{"formula": "tetragonal LiTiSiO4", "sg": "P4_122", "xc": "HSE06", "calculated band gap [eV]": 2.89}
{"formula": "Cs3Be2AsS2", "sg": "C2/m", "xc": "HSEsol", "calculated band gap [eV]": 2.08}
{"formula": "trigonal Al2CS", "sg": "P-3m1", "xc": "HSE06", "calculated band gap [eV]": 3.36}
{"formula": "rhombohedral ThP2O7", "sg": "R-3", "xc": "r2SCAN", "calculated band gap [eV]": 5.93}
{"formula": "monoclinic ordered Mg0.5Zn0.5O", "sg": "P2/m", "xc": "HSE06", "calculated band gap [eV]": 3.67, "experiment": "Mg0.5Zn0.5O (alloy): band gap 4.5 eV (film)"}
{"formula": "rhombohedral Hg26SiCS26", "sg": "R3m", "xc": "HSEsol", "calculated band gap [eV]": 0.48}
{"formula": "triclinic Er8BeAl7O24", "sg": "P1", "xc": "r2SCAN0", "remark": "4f levels left out", "calculated band gap [eV]": 2.93}
{"formula": "orthorhombic Na2ThMoO6", "sg": "Cmc2_1", "xc": "HSE06", "calculated band gap [eV]": 4.27}
{"formula": "monoclinic Ga16AlSn7O39F", "sg": "Pm", "xc": "r2SCANh", "calculated band gap [eV]": 3.89}
{"formula": "tetragonal Ca4MgSe5", "sg": "I4/m", "xc": "HSE06 with spin-orbit coupling", "calculated band gap [eV]": 2.96}
{"formula": "rhombohedral Ga15Al16Ge2As31", "sg": "R3m", "xc": "r2SCANh", "calculated band gap [eV]": 0.83}
{"formula": "Ba4Ga2TiTeO12", "sg": "C2/m", "xc": "HSE06", "calculated band gap [eV]": 2.69}
{"formula": "tetragonal ordered TaIrGe0.5Si0.5", "sg": "P-4m2", "xc": "HSE06", "calculated band gap [eV]": 1.44}
{"formula": "trigonal Li6TeS2", "sg": "P-31m", "xc": "HSE06", "calculated band gap [eV]": 3.34}
{"formula": "monoclinic Ba2Sc2O5", "sg": "Pc", "xc": "HSE06", "calculated band gap [eV]": 3.07}
{"formula": "orthorhombic TaO(PO4)", "sg": "Pnma", "xc": "evGW0", "calculated band gap [eV]": 6.16}
{"formula": "monoclinic YAlB2O6", "sg": "C2/c", "xc": "HSE06", "calculated band gap [eV]": 7.83}
{"formula": "orthorhombic MnW17S36", "sg": "Amm2", "xc": "HSE06", "calculated band gap [eV]": 0.57}
{"formula": "MgTiTa2Mo2O12", "sg": "Cmmm", "xc": "r2SCAN+rVV10", "calculated band gap [eV]": 0.00}
{"formula": "CaHg2O2", "sg": "C2/m", "xc": "HSE06", "calculated band gap [eV]": 2.53}
{"formula": "monoclinic ZnGeO3", "sg": "C2/c", "xc": "r2SCAN", "calculated band gap [eV]": 2.86}
{"formula": "tetragonal AgHg2AlO4", "sg": "P-42_1c", "xc": "HSE06", "calculated band gap [eV]": 2.95}
{"formula": "cubic Zn(NO3)2", "sg": "Pa-3", "xc": "HSE06", "calculated band gap [eV]": 5.67}
{"formula": "orthorhombic CaNb2O4", "sg": "Pbcm", "xc": "HSE06", "calculated band gap [eV]": 2.14}
{"formula": "Ba4ZrW2O12", "sg": "R-3m", "xc": "HSE06", "calculated band gap [eV]": 4.44}
{"formula": "tetragonal Cu3Be2B3Te8", "sg": "P-4", "xc": "DD-RSH-CAM with spin-orbit coupling", "calculated band gap [eV]": 1.59}
{"formula": "monoclinic Na2PbS2", "sg": "C2/c", "xc": "DD-r2SCANH with spin-orbit coupling", "calculated band gap [eV]": 2.86}
{"formula": "monoclinic Cs(H2S)(SeH)", "sg": "P2_1/m", "xc": "HSE06", "calculated band gap [eV]": 3.93}
{"formula": "rhombohedral Ac2FeAlO6", "sg": "R-3", "xc": "r2SCAN+U", "calculated band gap [eV]": 2.58}
{"formula": "bcc Fe", "xc": "r2SCAN", "calculated band gap [eV]": 0.00, "experiment": "band gap 0 eV (a metal, no gap)"}
{"formula": "Lu4In2Se7", "sg": "P21/m", "xc": "HSE06", "calculated band gap [eV]": 1.04}
{"formula": "tetragonal RbBa2HfTaO7", "sg": "P4/mmm", "xc": "HSE06", "calculated band gap [eV]": 2.67}